DFT results

* In₀.₁₂₅Ga₀.₈₇₅As₀.₆₂₅Sb₀.₃₇₅/In₀.₃₁₂₅Al₀.₆₈₇₅As₀.₃₇₅Sb₀.₆₂₅ heterostructure, coherently strained to (001)-oriented InP: HSE06 + SOC electron barrier from In₀.₁₂₅Ga₀.₈₇₅As₀.₆₂₅Sb₀.₃₇₅ into In₀.₃₁₂₅Al₀.₆₈₇₅As₀.₃₇₅Sb₀.₆₂₅ 0.635 eV, theoretical energy gap of In₀.₁₂₅Ga₀.₈₇₅As₀.₆₂₅Sb₀.₃₇₅ 0.596 eV, theoretical energy gap of In₀.₃₁₂₅Al₀.₆₈₇₅As₀.₃₇₅Sb₀.₆₂₅ 1.17 eV
* W₂C(010) (Pbcn)/Mo₂C(010) (Pbcn), coincidence cell 3: r2SCAN+rVV10 separation work 7.58 J m⁻², d_min (film–substrate) 2.10 Å, Φ(W₂C) − Φ(Mo₂C) 0.318 eV
* Pt(111) (Fm3̄m)/Ta₂Ni(110) (I4/mcm): r2SCAN+rVV10 separation work 6.32 J m⁻², d_min (film–substrate) 2.58 Å, Φ(Pt) − Φ(Ta₂Ni) 1.80 eV
* CdS(110) (F4̄3m)/SrZrO₃(110) (Pm3̄m): r2SCAN+rVV10 separation work 1.14 J m⁻², d_min (film–substrate) 2.18 Å, interface dipole Δ 1.19 eV